Relaxed structures from a DFT study of SiH2Cl2 adsorbed on bare 4H-SiC(11-20)

They can include metastable forms and reference structures, such as a clean host or a free molecule. Learned potentials proposed many of the starting structures, and made any amorphous part.

A slab (C56Cl2H2Si57), relaxed in r2SCAN+rVV10 with the first 48 atoms held:
117
Lattice="10.6518 0 0 0 10.0683 0 0 0 30" pbc="T T F"
C 5.322 3.176 5
C 10.648 3.176 5
C 0.009 8.21 5
C 5.334 8.21 5
C 3.58 0.685 5.093
C 8.906 0.686 5.093
C 1.751 5.72 5.093
C 7.077 5.72 5.093
Si 0.177 4.915 5.233
Si 5.503 4.915 5.233
Si 5.154 9.95 5.233
Si 10.48 9.95 5.233
Si 3.742 2.418 5.278
Si 9.068 2.418 5.278
Si 1.589 7.452 5.278
Si 6.915 7.453 5.278
Si 2.654 0.008 6.533
Si 7.98 0.009 6.532
C 0.896 0.635 6.545
C 6.222 0.635 6.545
Si 0.884 2.519 6.497
Si 6.21 2.519 6.497
Si 2.677 5.043 6.533
Si 8.003 5.043 6.533
C 4.435 5.669 6.545
C 9.761 5.669 6.545
Si 4.447 7.553 6.497
Si 9.773 7.553 6.497
C 2.646 3.164 6.559
C 7.971 3.164 6.558
C 2.685 8.198 6.559
C 8.011 8.198 6.559
C 3.536 0.614 8.109
C 8.862 0.615 8.109
Si 3.553 2.506 8.117
Si 8.879 2.507 8.117
C 0.009 3.133 8.095
C 5.335 3.133 8.095
Si 0.018 5.021 8.114
Si 5.344 5.021 8.114
C 1.795 5.648 8.109
C 7.121 5.649 8.109
Si 1.778 7.54 8.117
Si 7.104 7.542 8.118
C 5.322 8.167 8.096
C 10.648 8.167 8.095
Si 5.313 10.055 8.114
Si 10.639 10.055 8.114
C 0.888 0.617 9.644
C 6.211 0.617 9.648
Si 0.885 2.511 9.644
Si 6.21 2.511 9.642
C 2.66 3.143 9.647
C 7.987 3.144 9.647
Si 2.67 5.032 9.644
Si 7.99 5.032 9.648
C 4.446 5.648 9.649
C 9.768 5.651 9.644
Si 4.449 7.544 9.643
Si 9.774 7.546 9.645
C 2.672 8.177 9.643
C 7.998 8.177 9.645
Si 2.665 10.062 9.643
Si 7.989 10.063 9.643
C 3.542 0.614 11.177
C 8.867 0.613 11.175
Si 3.549 2.501 11.172
Si 8.887 2.505 11.171
C 0.017 3.134 11.197
C 5.321 3.144 11.199
Si 0.013 5.025 11.176
Si 5.334 5.038 11.201
C 1.792 5.648 11.175
C 7.11 5.649 11.179
Si 1.78 7.541 11.172
Si 7.102 7.54 11.174
C -0.001 8.166 11.193
C 5.322 8.164 11.188
Si 5.318 10.049 11.184
Si 10.643 10.054 11.174
Si 2.664 0.004 12.748
Si 7.986 0 12.749
C 0.909 0.637 12.743
C 6.225 0.633 12.744
Si 6.235 2.504 12.711
C 2.661 3.173 12.739
C 7.974 3.163 12.723
C 9.737 5.666 12.736
C 2.69 8.198 12.728
C 8.014 8.191 12.728
Si 0.885 2.519 12.799
Si 7.973 5.05 12.762
Si 2.674 5.059 12.753
C 4.436 5.653 12.757
Si 4.455 7.549 12.791
Si 9.771 7.55 12.79
Si 3.693 2.402 14.038
Si 9.06 2.419 14.022
Si 0.153 4.919 14.043
Si 6.937 7.44 14.033
Si 1.583 7.458 14.003
Si 10.483 9.948 14.044
Si 5.221 9.955 14.143
C 3.611 0.68 14.17
C 8.917 0.68 14.176
C 1.715 5.728 14.163
C 7.066 5.698 14.208
C 5.353 3.182 14.309
C 10.643 3.178 14.289
Si 5.367 5.091 14.289
C 0.005 8.213 14.287
C 5.353 8.203 14.258
H 7.793 2.943 15.612
Si 6.308 2.75 15.807
Cl 4.417 5.533 16.084
Cl 6.197 0.637 16.158
H 5.911 3.285 17.115

A slab (C56Cl2H2Si57), relaxed in r2SCAN+rVV10 with the first 48 atoms held:
117
Lattice="10.6518 0 0 0 10.0683 0 0 0 30" pbc="T T F"
C 5.322 3.176 5
C 10.648 3.176 5
C 0.009 8.21 5
C 5.334 8.21 5
C 3.58 0.685 5.093
C 8.906 0.686 5.093
C 1.751 5.72 5.093
C 7.077 5.72 5.093
Si 0.177 4.915 5.233
Si 5.503 4.915 5.233
Si 5.154 9.95 5.233
Si 10.48 9.95 5.233
Si 3.742 2.418 5.278
Si 9.068 2.418 5.278
Si 1.589 7.452 5.278
Si 6.915 7.453 5.278
Si 2.654 0.008 6.533
Si 7.98 0.009 6.532
C 0.896 0.635 6.545
C 6.222 0.635 6.545
Si 0.884 2.519 6.497
Si 6.21 2.519 6.497
Si 2.677 5.043 6.533
Si 8.003 5.043 6.533
C 4.435 5.669 6.545
C 9.761 5.669 6.545
Si 4.447 7.553 6.497
Si 9.773 7.553 6.497
C 2.646 3.164 6.559
C 7.971 3.164 6.558
C 2.685 8.198 6.559
C 8.011 8.198 6.559
C 3.536 0.614 8.109
C 8.862 0.615 8.109
Si 3.553 2.506 8.117
Si 8.879 2.507 8.117
C 0.009 3.133 8.095
C 5.335 3.133 8.095
Si 0.018 5.021 8.114
Si 5.344 5.021 8.114
C 1.795 5.648 8.109
C 7.121 5.649 8.109
Si 1.778 7.54 8.117
Si 7.104 7.542 8.118
C 5.322 8.167 8.096
C 10.648 8.167 8.095
Si 5.313 10.055 8.114
Si 10.639 10.055 8.114
C 0.885 0.617 9.643
C 6.215 0.618 9.643
Si 0.88 2.514 9.646
Si 6.214 2.511 9.642
C 2.661 3.143 9.641
Si 2.66 5.028 9.644
C 9.773 5.648 9.647
C 4.443 5.653 9.637
Si 4.443 7.549 9.638
Si 9.779 7.54 9.647
C 2.67 8.177 9.644
C 8 8.177 9.65
Si 2.66 10.064 9.643
Si 7.993 10.066 9.648
C 7.988 3.142 9.655
Si 8.003 5.03 9.65
Si 5.342 5.013 11.149
C 3.538 0.615 11.178
C 8.864 0.61 11.186
Si 3.551 2.506 11.167
Si 8.89 2.504 11.188
C 0.009 3.135 11.185
C 5.34 3.13 11.193
Si 0.007 5.023 11.204
C 1.787 5.649 11.171
C 7.114 5.649 11.21
Si 1.773 7.538 11.174
Si 7.101 7.544 11.17
C 5.324 8.174 11.186
C 10.646 8.164 11.193
Si 5.312 10.063 11.167
Si 10.645 10.051 11.179
C 0.899 0.635 12.735
C 6.228 0.635 12.744
C 2.648 3.165 12.71
Si 8.053 5.014 12.738
C 4.418 5.688 12.689
C 2.685 8.2 12.726
C 8.021 8.19 12.742
Si 2.645 0.005 12.751
Si 7.996 0.017 12.771
Si 0.876 2.526 12.79
Si 6.222 2.519 12.79
C 7.986 3.15 12.772
Si 2.639 5.047 12.75
C 9.779 5.65 12.757
Si 9.796 7.525 12.802
Si 4.429 7.562 12.759
Si 3.712 2.424 14.004
Si 5.399 4.899 13.969
Si 1.614 7.432 14.037
Si 6.913 7.51 14.002
Si 5.152 9.959 14.039
Si 9.113 2.408 14.08
Si 10.486 9.948 14.056
C 3.585 0.687 14.193
C 8.901 0.663 14.221
C 1.761 5.706 14.18
C 0.043 3.15 14.273
C 5.303 3.187 14.284
Si 0.089 4.969 14.326
C 7.049 5.686 14.268
C 0.031 8.212 14.274
C 5.329 8.201 14.269
H 10.007 5.496 15.499
Si 7.26 5.349 16.075
Cl 8.183 3.564 16.536
H 5.938 5.256 16.723
Cl 8.171 6.972 16.936

A slab (C56Cl2H2Si57), relaxed in r2SCAN+rVV10 with the first 48 atoms held:
117
Lattice="10.6518 0 0 0 10.0683 0 0 0 30" pbc="T T F"
C 5.322 3.176 5
C 10.648 3.176 5
C 0.009 8.21 5
C 5.334 8.21 5
C 3.58 0.685 5.093
C 8.906 0.686 5.093
C 1.751 5.72 5.093
C 7.077 5.72 5.093
Si 0.177 4.915 5.233
Si 5.503 4.915 5.233
Si 5.154 9.95 5.233
Si 10.48 9.95 5.233
Si 3.742 2.418 5.278
Si 9.068 2.418 5.278
Si 1.589 7.452 5.278
Si 6.915 7.453 5.278
Si 2.654 0.008 6.533
Si 7.98 0.009 6.532
C 0.896 0.635 6.545
C 6.222 0.635 6.545
Si 0.884 2.519 6.497
Si 6.21 2.519 6.497
Si 2.677 5.043 6.533
Si 8.003 5.043 6.533
C 4.435 5.669 6.545
C 9.761 5.669 6.545
Si 4.447 7.553 6.497
Si 9.773 7.553 6.497
C 2.646 3.164 6.559
C 7.971 3.164 6.558
C 2.685 8.198 6.559
C 8.011 8.198 6.559
C 3.536 0.614 8.109
C 8.862 0.615 8.109
Si 3.553 2.506 8.117
Si 8.879 2.507 8.117
C 0.009 3.133 8.095
C 5.335 3.133 8.095
Si 0.018 5.021 8.114
Si 5.344 5.021 8.114
C 1.795 5.648 8.109
C 7.121 5.649 8.109
Si 1.778 7.54 8.117
Si 7.104 7.542 8.118
C 5.322 8.167 8.096
C 10.648 8.167 8.095
Si 5.313 10.055 8.114
Si 10.639 10.055 8.114
C 0.886 0.617 9.645
C 6.211 0.617 9.644
Si 0.885 2.512 9.643
Si 6.208 2.51 9.644
C 2.66 3.143 9.645
C 7.985 3.145 9.644
Si 2.669 5.03 9.645
Si 7.993 5.032 9.646
C 4.445 5.651 9.644
C 9.771 5.652 9.645
Si 4.449 7.546 9.645
Si 9.773 7.547 9.645
C 2.671 8.177 9.644
C 7.997 8.178 9.649
Si 2.664 10.064 9.646
Si 7.987 10.064 9.645
C 3.536 0.614 11.181
C 8.865 0.615 11.182
Si 3.554 2.506 11.173
Si 8.882 2.509 11.167
C 0.011 3.134 11.194
C 5.334 3.134 11.192
Si 0.019 5.023 11.174
Si 5.344 5.021 11.175
C 1.796 5.648 11.182
C 7.12 5.649 11.182
Si 1.778 7.541 11.172
Si 7.102 7.542 11.18
C 5.321 8.167 11.191
C 10.647 8.167 11.195
Si 5.314 10.055 11.178
Si 10.641 10.054 11.175
Si 7.975 0.006 12.749
C 0.896 0.636 12.747
C 6.219 0.629 12.735
C 2.649 3.163 12.735
C 7.97 3.167 12.724
C 4.437 5.665 12.746
C 9.759 5.67 12.742
C 2.685 8.198 12.727
C 8.006 8.195 12.747
Si 2.661 0.009 12.763
Si 0.89 2.519 12.79
Si 6.21 2.512 12.785
Si 2.68 5.042 12.759
Si 7.998 5.048 12.762
Si 4.448 7.552 12.789
Si 9.769 7.554 12.794
Si 3.744 2.413 14.018
Si 9.071 2.426 13.993
Si 0.175 4.92 14.05
Si 1.592 7.456 14.008
Si 5.512 4.915 14.056
Si 6.915 7.454 14.05
Si 5.182 9.954 14.099
Si 10.478 9.952 14.054
C 3.588 0.682 14.199
C 8.894 0.69 14.212
C 1.748 5.723 14.197
C 7.086 5.712 14.213
C 5.33 3.171 14.292
C 10.647 3.178 14.286
C 0.011 8.214 14.289
C 5.322 8.198 14.277
H 6.279 0.56 15.407
Cl 7.904 8.459 16.532
Si 7.024 0.237 16.686
H 7.99 1.278 17.046
Cl 5.553 0.143 18.082

A slab (C56Cl2H2Si57), relaxed in r2SCAN+rVV10 with the first 48 atoms held:
117
Lattice="10.6518 0 0 0 10.0683 0 0 0 30" pbc="T T F"
C 5.322 3.176 5
C 10.648 3.176 5
C 0.009 8.21 5
C 5.334 8.21 5
C 3.58 0.685 5.093
C 8.906 0.686 5.093
C 1.751 5.72 5.093
C 7.077 5.72 5.093
Si 0.177 4.915 5.233
Si 5.503 4.915 5.233
Si 5.154 9.95 5.233
Si 10.48 9.95 5.233
Si 3.742 2.418 5.278
Si 9.068 2.418 5.278
Si 1.589 7.452 5.278
Si 6.915 7.453 5.278
Si 2.654 0.008 6.533
Si 7.98 0.009 6.532
C 0.896 0.635 6.545
C 6.222 0.635 6.545
Si 0.884 2.519 6.497
Si 6.21 2.519 6.497
Si 2.677 5.043 6.533
Si 8.003 5.043 6.533
C 4.435 5.669 6.545
C 9.761 5.669 6.545
Si 4.447 7.553 6.497
Si 9.773 7.553 6.497
C 2.646 3.164 6.559
C 7.971 3.164 6.558
C 2.685 8.198 6.559
C 8.011 8.198 6.559
C 3.536 0.614 8.109
C 8.862 0.615 8.109
Si 3.553 2.506 8.117
Si 8.879 2.507 8.117
C 0.009 3.133 8.095
C 5.335 3.133 8.095
Si 0.018 5.021 8.114
Si 5.344 5.021 8.114
C 1.795 5.648 8.109
C 7.121 5.649 8.109
Si 1.778 7.54 8.117
Si 7.104 7.542 8.118
C 5.322 8.167 8.096
C 10.648 8.167 8.095
Si 5.313 10.055 8.114
Si 10.639 10.055 8.114
C 0.885 0.616 9.643
C 6.212 0.617 9.645
Si 0.882 2.511 9.644
Si 6.21 2.512 9.645
C 2.659 3.144 9.644
C 7.986 3.144 9.645
Si 2.668 5.031 9.646
Si 7.995 5.031 9.645
C 4.445 5.651 9.645
C 9.771 5.651 9.645
Si 4.448 7.546 9.646
Si 9.775 7.547 9.645
C 2.671 8.177 9.647
C 7.997 8.178 9.645
Si 2.662 10.064 9.644
Si 7.99 10.065 9.646
C 3.539 0.614 11.179
C 8.863 0.614 11.181
Si 3.554 2.507 11.17
Si 8.879 2.506 11.173
C 0.008 3.134 11.193
C 5.336 3.133 11.195
Si 0.018 5.021 11.175
Si 5.345 5.022 11.175
C 1.794 5.649 11.182
C 7.121 5.648 11.182
Si 1.776 7.541 11.177
Si 7.104 7.541 11.173
C 5.321 8.167 11.196
C 10.648 8.167 11.193
Si 5.315 10.055 11.175
Si 10.64 10.056 11.177
Si 2.652 0.008 12.749
C 0.895 0.631 12.733
C 6.225 0.635 12.747
C 2.645 3.166 12.728
C 7.973 3.163 12.734
C 4.434 5.67 12.745
C 9.762 5.666 12.746
C 2.681 8.195 12.742
C 8.011 8.198 12.73
Si 7.988 0.01 12.763
Si 0.885 2.514 12.786
Si 6.212 2.518 12.793
Si 2.674 5.045 12.76
Si 8.005 5.042 12.759
Si 4.444 7.553 12.795
Si 9.774 7.553 12.792
Si 3.743 2.424 14.004
Si 9.067 2.413 14.015
Si 1.585 7.451 14.033
Si 6.916 7.455 14.01
Si 0.182 4.912 14.056
Si 5.502 4.918 14.054
Si 5.154 9.952 14.054
Si 10.511 9.961 14.095
C 3.577 0.69 14.196
C 8.914 0.681 14.201
C 1.755 5.713 14.209
C 7.075 5.722 14.198
C 0 3.17 14.291
C 5.322 3.178 14.291
C 5.335 8.213 14.293
C 10.651 8.203 14.286
H 0.937 0.566 15.418
Cl 2.535 8.555 16.7
Si 1.306 0.107 16.818
H 0.075 9.836 17.542
Cl 2.244 1.685 17.662

A slab (C56Cl2H2Si57), relaxed in r2SCAN+rVV10 with the first 48 atoms held:
117
Lattice="10.6518 0 0 0 10.0683 0 0 0 30" pbc="T T F"
C 5.322 3.176 5
C 10.648 3.176 5
C 0.009 8.21 5
C 5.334 8.21 5
C 3.58 0.685 5.093
C 8.906 0.686 5.093
C 1.751 5.72 5.093
C 7.077 5.72 5.093
Si 0.177 4.915 5.233
Si 5.503 4.915 5.233
Si 5.154 9.95 5.233
Si 10.48 9.95 5.233
Si 3.742 2.418 5.278
Si 9.068 2.418 5.278
Si 1.589 7.452 5.278
Si 6.915 7.453 5.278
Si 2.654 0.008 6.533
Si 7.98 0.009 6.532
C 0.896 0.635 6.545
C 6.222 0.635 6.545
Si 0.884 2.519 6.497
Si 6.21 2.519 6.497
Si 2.677 5.043 6.533
Si 8.003 5.043 6.533
C 4.435 5.669 6.545
C 9.761 5.669 6.545
Si 4.447 7.553 6.497
Si 9.773 7.553 6.497
C 2.646 3.164 6.559
C 7.971 3.164 6.558
C 2.685 8.198 6.559
C 8.011 8.198 6.559
C 3.536 0.614 8.109
C 8.862 0.615 8.109
Si 3.553 2.506 8.117
Si 8.879 2.507 8.117
C 0.009 3.133 8.095
C 5.335 3.133 8.095
Si 0.018 5.021 8.114
Si 5.344 5.021 8.114
C 1.795 5.648 8.109
C 7.121 5.649 8.109
Si 1.778 7.54 8.117
Si 7.104 7.542 8.118
C 5.322 8.167 8.096
C 10.648 8.167 8.095
Si 5.313 10.055 8.114
Si 10.639 10.055 8.114
C 0.889 0.617 9.644
C 6.211 0.617 9.648
Si 0.885 2.511 9.644
Si 6.211 2.511 9.642
C 2.661 3.143 9.647
C 7.987 3.144 9.647
Si 2.67 5.032 9.644
Si 7.99 5.032 9.648
C 4.446 5.648 9.649
C 9.768 5.651 9.644
Si 4.449 7.544 9.643
Si 9.774 7.546 9.645
C 2.673 8.177 9.643
C 7.998 8.177 9.645
Si 2.665 10.062 9.643
Si 7.989 10.063 9.643
C 3.542 0.614 11.177
C 8.868 0.613 11.175
Si 3.549 2.501 11.172
Si 8.887 2.505 11.17
C 0.017 3.134 11.197
C 5.322 3.144 11.199
Si 0.013 5.024 11.176
Si 5.334 5.038 11.201
C 1.792 5.648 11.175
C 7.111 5.649 11.179
Si 1.78 7.54 11.172
Si 7.102 7.539 11.174
C 0 8.166 11.193
C 5.322 8.164 11.188
Si 5.318 10.049 11.184
Si 10.644 10.054 11.174
Si 2.665 0.004 12.748
Si 7.987 0 12.749
C 0.91 0.637 12.743
C 6.226 0.633 12.743
Si 6.236 2.504 12.711
C 2.662 3.173 12.739
C 7.975 3.163 12.723
C 9.738 5.666 12.736
C 2.691 8.198 12.728
C 8.014 8.191 12.728
Si 0.886 2.519 12.799
Si 7.974 5.049 12.761
Si 2.674 5.058 12.754
C 4.437 5.653 12.758
Si 4.455 7.549 12.791
Si 9.772 7.55 12.79
Si 3.695 2.402 14.038
Si 9.06 2.419 14.022
Si 0.153 4.919 14.043
Si 6.938 7.439 14.033
Si 1.583 7.458 14.003
Si 10.484 9.948 14.044
Si 5.222 9.955 14.142
C 3.613 0.68 14.17
C 8.918 0.68 14.176
C 1.716 5.728 14.163
C 7.067 5.698 14.208
C 5.354 3.181 14.309
C 10.644 3.179 14.29
Si 5.368 5.091 14.29
C 0.005 8.213 14.287
C 5.354 8.203 14.258
H 7.797 2.942 15.605
Si 6.314 2.749 15.805
Cl 4.42 5.534 16.086
Cl 6.207 0.636 16.156
H 5.922 3.286 17.113

A slab (C56Cl2H2Si57), relaxed in r2SCAN+rVV10 with the first 48 atoms held:
117
Lattice="10.6518 0 0 0 10.0683 0 0 0 30" pbc="T T F"
C 5.322 3.176 5
C 10.648 3.176 5
C 0.009 8.21 5
C 5.334 8.21 5
C 3.58 0.685 5.093
C 8.906 0.686 5.093
C 1.751 5.72 5.093
C 7.077 5.72 5.093
Si 0.177 4.915 5.233
Si 5.503 4.915 5.233
Si 5.154 9.95 5.233
Si 10.48 9.95 5.233
Si 3.742 2.418 5.278
Si 9.068 2.418 5.278
Si 1.589 7.452 5.278
Si 6.915 7.453 5.278
Si 2.654 0.008 6.533
Si 7.98 0.009 6.532
C 0.896 0.635 6.545
C 6.222 0.635 6.545
Si 0.884 2.519 6.497
Si 6.21 2.519 6.497
Si 2.677 5.043 6.533
Si 8.003 5.043 6.533
C 4.435 5.669 6.545
C 9.761 5.669 6.545
Si 4.447 7.553 6.497
Si 9.773 7.553 6.497
C 2.646 3.164 6.559
C 7.971 3.164 6.558
C 2.685 8.198 6.559
C 8.011 8.198 6.559
C 3.536 0.614 8.109
C 8.862 0.615 8.109
Si 3.553 2.506 8.117
Si 8.879 2.507 8.117
C 0.009 3.133 8.095
C 5.335 3.133 8.095
Si 0.018 5.021 8.114
Si 5.344 5.021 8.114
C 1.795 5.648 8.109
C 7.121 5.649 8.109
Si 1.778 7.54 8.117
Si 7.104 7.542 8.118
C 5.322 8.167 8.096
C 10.648 8.167 8.095
Si 5.313 10.055 8.114
Si 10.639 10.055 8.114
C 0.887 0.617 9.644
C 6.21 0.616 9.648
Si 0.883 2.512 9.644
Si 6.208 2.51 9.645
C 2.66 3.143 9.645
C 7.985 3.144 9.645
Si 2.669 5.03 9.645
Si 7.993 5.031 9.646
C 4.446 5.651 9.645
C 9.771 5.651 9.645
Si 4.449 7.548 9.646
Si 9.773 7.546 9.644
C 2.671 8.177 9.645
C 7.997 8.178 9.646
Si 2.665 10.064 9.646
Si 7.987 10.065 9.644
C 3.539 0.614 11.179
C 8.863 0.614 11.18
Si 3.554 2.505 11.172
Si 8.879 2.507 11.17
C 0.008 3.133 11.193
C 5.335 3.132 11.195
Si 0.018 5.021 11.174
Si 5.344 5.02 11.176
C 1.795 5.648 11.181
C 7.12 5.648 11.183
Si 1.778 7.541 11.172
Si 7.102 7.541 11.173
C 5.322 8.169 11.194
C 10.648 8.167 11.194
Si 5.317 10.057 11.188
Si 10.64 10.055 11.172
C 0.904 0.635 12.738
C 2.644 3.164 12.729
C 7.97 3.162 12.732
C 4.434 5.669 12.743
C 9.759 5.668 12.744
C 2.684 8.198 12.73
C 8.007 8.194 12.732
Si 2.665 0.011 12.758
Si 7.977 0.007 12.751
C 6.217 0.628 12.759
Si 0.887 2.518 12.788
Si 6.207 2.512 12.793
Si 2.678 5.042 12.757
Si 8 5.042 12.762
Si 4.448 7.554 12.792
Si 9.769 7.552 12.79
Si 3.733 2.414 14.013
Si 9.073 2.417 14.003
Si 1.589 7.454 14.01
Si 6.912 7.451 14.022
Si 10.492 9.952 14.044
Si 0.177 4.915 14.051
Si 5.504 4.917 14.053
Si 5.184 9.964 14.138
C 3.583 0.681 14.196
C 8.916 0.682 14.195
C 1.748 5.721 14.198
C 7.081 5.712 14.211
C 5.314 3.178 14.286
C 10.65 3.175 14.289
C 0.006 8.212 14.293
C 5.325 8.198 14.287
H 7.96 8.431 15.527
Cl 6.228 0.637 16.26
Si 7.409 9.049 16.768
H 6.566 8.12 17.532
Cl 8.941 9.731 17.898

A slab (C56Cl2H2Si57), relaxed in r2SCAN+rVV10 with the first 48 atoms held:
117
Lattice="10.6518 0 0 0 10.0683 0 0 0 30" pbc="T T F"
C 5.322 3.176 5
C 10.648 3.176 5
C 0.009 8.21 5
C 5.334 8.21 5
C 3.58 0.685 5.093
C 8.906 0.686 5.093
C 1.751 5.72 5.093
C 7.077 5.72 5.093
Si 0.177 4.915 5.233
Si 5.503 4.915 5.233
Si 5.154 9.95 5.233
Si 10.48 9.95 5.233
Si 3.742 2.418 5.278
Si 9.068 2.418 5.278
Si 1.589 7.452 5.278
Si 6.915 7.453 5.278
Si 2.654 0.008 6.533
Si 7.98 0.009 6.532
C 0.896 0.635 6.545
C 6.222 0.635 6.545
Si 0.884 2.519 6.497
Si 6.21 2.519 6.497
Si 2.677 5.043 6.533
Si 8.003 5.043 6.533
C 4.435 5.669 6.545
C 9.761 5.669 6.545
Si 4.447 7.553 6.497
Si 9.773 7.553 6.497
C 2.646 3.164 6.559
C 7.971 3.164 6.558
C 2.685 8.198 6.559
C 8.011 8.198 6.559
C 3.536 0.614 8.109
C 8.862 0.615 8.109
Si 3.553 2.506 8.117
Si 8.879 2.507 8.117
C 0.009 3.133 8.095
C 5.335 3.133 8.095
Si 0.018 5.021 8.114
Si 5.344 5.021 8.114
C 1.795 5.648 8.109
C 7.121 5.649 8.109
Si 1.778 7.54 8.117
Si 7.104 7.542 8.118
C 5.322 8.167 8.096
C 10.648 8.167 8.095
Si 5.313 10.055 8.114
Si 10.639 10.055 8.114
C 0.889 0.616 9.644
C 6.211 0.614 9.649
Si 0.883 2.512 9.645
Si 6.208 2.51 9.643
C 2.66 3.142 9.645
C 7.984 3.143 9.643
Si 2.668 5.028 9.643
Si 7.992 5.028 9.643
C 4.446 5.651 9.648
C 9.768 5.651 9.643
Si 4.446 7.545 9.642
Si 9.772 7.545 9.644
C 2.67 8.178 9.647
C 7.997 8.178 9.647
Si 2.667 10.066 9.648
Si 7.987 10.067 9.644
Si 5.323 0.004 11.201
C 3.546 0.614 11.179
C 8.865 0.614 11.175
Si 3.555 2.505 11.174
Si 8.877 2.507 11.171
C 0.005 3.132 11.193
C 5.335 3.13 11.188
Si 0.013 5.02 11.174
Si 5.339 5.015 11.184
C 1.789 5.646 11.174
C 7.115 5.648 11.177
Si 1.77 7.538 11.17
Si 7.108 7.535 11.172
C 5.336 8.178 11.198
C 10.64 8.168 11.197
Si 10.644 10.059 11.176
C 0.919 0.632 12.736
C 2.643 3.157 12.728
C 7.966 3.164 12.728
Si 2.67 5.034 12.749
Si 7.992 5.039 12.748
C 4.431 5.668 12.743
C 9.747 5.671 12.743
Si 4.421 7.538 12.71
C 2.683 8.196 12.722
C 7.996 8.207 12.739
Si 2.683 0.015 12.761
Si 7.983 0.025 12.753
C 6.22 0.619 12.757
Si 0.885 2.515 12.79
Si 6.202 2.515 12.791
Si 9.772 7.553 12.8
Si 3.719 2.405 14.033
Si 9.074 2.423 14.002
Si 0.173 4.914 14.044
Si 6.962 7.436 14.038
Si 1.598 7.453 14.023
Si 10.504 9.953 14.043
Si 5.435 4.921 14.142
C 3.59 0.663 14.208
C 8.941 0.694 14.163
C 1.74 5.714 14.177
C 7.044 5.714 14.17
Si 5.289 0.057 14.289
C 0 3.179 14.286
C 5.302 3.169 14.258
C 0.014 8.212 14.29
C 5.302 8.216 14.308
H 2.857 7.974 15.596
Si 4.342 7.787 15.802
Cl 6.238 0.497 16.085
Cl 4.453 5.676 16.159
H 4.727 8.328 17.111
